Simulation summary

[DFT-LDA] Al3Ta5 in Cmmm, #65, silicon atom occupying an aluminum lattice site (next to 4 Al and 8 Ta), 1 of 12 replaced: density of states within about 0.4 eV of the Fermi energy = 0.591 states/eV per atom
[DFT (PBEsol)] Ag2CaSr in P4/mmm, #123: density of states within about 0.4 eV of the Fermi energy = 0.669 states/eV per atom
[DFT (PBEsol)] CoIr4 in C2/m, #12, neutral vacant iridium site, simulation box of 30 atoms (remark: doubtful: it relaxed to a cell whose proportions differ from the given one's by over 8%): density of states within about 0.4 eV of the Fermi energy = 1.179 states/eV per atom, spin polarization around the Fermi energy = -1.48 %, total magnetic moment per cell = 5.222 μB, max. atomic spin moment m_s = 1.076 μB
[DFT (PBEsol)] Ge3Mo5Si3Ti5 in Cm, #8, neutral antisite molybdenum on the titanium sublattice (next to 3 Ge, 1 Mo and 2 Si), simulation box of 32 atoms: density of states within about 0.4 eV of the Fermi energy = 0.624 states/eV per atom
[hybrid DFT (HSE06)] PtRh2Zr5 in Fmmm, #69, gold atom occupying a rhodium lattice site, 1 of 8 replaced: density of states within about 0.4 eV of the Fermi energy = 0.792 states/eV per atom
[hybrid DFT (HSE06)] AgAuCu2 in P4/mmm, #123: density of states within about 0.4 eV of the Fermi energy = 0.226 states/eV per atom
[DFT-LDA] MgTi2Rh3 in P4/mmm, Pd substituting for Rh (next to 4 Mg, 6 Rh and 4 Ti), 1 in 12: density of states within about 0.4 eV of the Fermi energy = 0.856 states/eV per atom
[DFT (r2SCAN)] AgBa2Sn2 in C2/m, #12 (remark: doubtful: this method may have relaxed the cell to another structure than the given one): density of states within about 0.4 eV of the Fermi energy = 0.519 states/eV per atom
[DFT (r2SCAN)] Al9Cu2Pt4 in P3m1, #156, indium atom occupying an aluminum lattice site (site 6 of 9), 1 of 27 replaced: density of states within about 0.4 eV of the Fermi energy = 0.185 states/eV per atom
[DFT-LDA] Co4Fe6NiPt in P4mm, #99, aluminum atom occupying a cobalt lattice site (site 3 of 4), x_Al = 25%: density of states within about 0.4 eV of the Fermi energy = 1.035 states/eV per atom, spin polarization around the Fermi energy = -55.19 %, total magnetic moment per cell = 20.92 μB, max. atomic spin moment m_s = 2.771 μB
[DFT (r2SCAN)] MgRhCoSi in F-43m: density of states within about 0.4 eV of the Fermi energy = 0.411 states/eV per atom
[DFT (r2SCAN)] AlSiY in I4_1md, #109, neutral interstitial argon atom, simulation box of 30 atoms: density of states within about 0.4 eV of the Fermi energy = 0.309 states/eV per atom
[hybrid DFT (HSE06)] CuPd5Se8 in I-4m2, #119: density of states within about 0.4 eV of the Fermi energy = 0.355 states/eV per atom
[DFT (PBEsol)] Ge3Mo2Si3W in Cm, #8, neutral vacant molybdenum site (next to 6 Ge and 4 Si), simulation box of 27 atoms: density of states within about 0.4 eV of the Fermi energy = 0.187 states/eV per atom
[DFT (PBEsol)] Co2Si in Pnma, Fe substituting for Si, 25% Fe: density of states within about 0.4 eV of the Fermi energy = 0.973 states/eV per atom, spin polarization around the Fermi energy = -9.16 %, total magnetic moment per cell = 7.34 μB, max. atomic spin moment m_s = 2.406 μB
[DFT (r2SCAN)] InGa2Te4 in I-4, neutral Te vacancy, 35-atom cell (remark: doubtful: this method may have relaxed the cell to another structure than the given one): density of states within about 0.4 eV of the Fermi energy = 0.170 states/eV per atom
[DFT (r2SCAN)] Rh3Sr2Zn in R-3m, #166, neutral vacant zinc site, simulation box of 24 atoms: density of states within about 0.4 eV of the Fermi energy = 0.948 states/eV per atom
[DFT-LDA] titanium monosulfide in P-6m2, #187: density of states within about 0.4 eV of the Fermi energy = 0.375 states/eV per atom
[hybrid DFT (HSE06)] GeTaY in P4/nmm, #129, indium atom occupying a germanium lattice site, 1 of 8 replaced: density of states within about 0.4 eV of the Fermi energy = 0.600 states/eV per atom
[r2SCAN+SOC] AlPdRhZn in P4mm, #99, silver atom occupying a rhodium lattice site, 1 of 8 replaced (remark: doubtful: it relaxed to a cell whose proportions differ from the given one's by over 8%): density of states within about 0.4 eV of the Fermi energy = 0.298 states/eV per atom
[SOGGA] Al2GaLa5 in I4/mcm, #140, neutral vacant aluminum site, simulation box of 32 atoms: density of states within about 0.4 eV of the Fermi energy = 1.187 states/eV per atom
[hybrid DFT (HSE06)] La8Pd5Pt in I-4, #82, gold atom occupying a palladium lattice site (site 1 of 2), 1 of 10 replaced: density of states within about 0.4 eV of the Fermi energy = 0.797 states/eV per atom
[r2SCAN+rVV10] CrFrN2 in Fd-3m, #227: density of states within about 0.4 eV of the Fermi energy = 0.400 states/eV per atom
[DFT (PBEsol)] GeHf3 in P1, #1: density of states within about 0.4 eV of the Fermi energy = 0.860 states/eV per atom
[hybrid DFT (HSE06)] La2IrRhP2O2 in P-4m2, neutral O vacancy (site 1 of 2), 32-atom cell: density of states within about 0.4 eV of the Fermi energy = 0.367 states/eV per atom
[DFT (r2SCAN)] Al2MgPd2 in P-1, #2: density of states within about 0.4 eV of the Fermi energy = 0.345 states/eV per atom
[DFT (r2SCAN)] BaPdSn in P2_13, #198, neutral interstitial tin, simulation box of 24 atoms: density of states within about 0.4 eV of the Fermi energy = 0.424 states/eV per atom
[DFT (r2SCAN)] Rh3CuGa4 in C2/m: density of states within about 0.4 eV of the Fermi energy = 0.301 states/eV per atom
[r2SCAN-L] Cr3N4Nb4W in P4mm, #99, neutral vacant niobium site (site 2 of 4), simulation box of 48 atoms: density of states within about 0.4 eV of the Fermi energy = 0.418 states/eV per atom
[BEEF-vdW] AuIr3Y4 in P4/mmm, #123: density of states within about 0.4 eV of the Fermi energy = 0.530 states/eV per atom
[DFT (r2SCAN)] Mg3Sr4 in P6/mmm, #191, neutral vacant strontium site (8-fold site), simulation box of 42 atoms: density of states within about 0.4 eV of the Fermi energy = 1.003 states/eV per atom
[hybrid DFT (HSE06)] BaO6Ru2 in P-31m, #162 (remark: doubtful: the average over energy may be far from the value at the Fermi level itself, and can even change the other way): density of states within about 0.4 eV of the Fermi energy = 0.391 states/eV per atom